formula & functional & calculated band gap [eV] \\
\hline
double perovskite Ba2InSbO6 & HISS+SOC & 4.05 \\